Simulation summary

RhAsP in P21/c, no. 14 | SCAN+rVV10 | hole mass (harmonic mean over directions): 0.253 m_e
Si7C3Ge4 in P1, Ga substituting for Si (site 6 of 7), 1 in 14 | r2SCAN+SOC (remark: doubtful: it includes the strain energy of another functional's geometry) | substitution energy: -0.27 eV
Au4Pt4Ti in Cm, no. 8 | r²SCAN | volume: 16.2 Å³ per atom
B2 GdAl in Pm-3m, (110) surface, 7.6 Å film | HSE06 | calculated band gap: 0.00 eV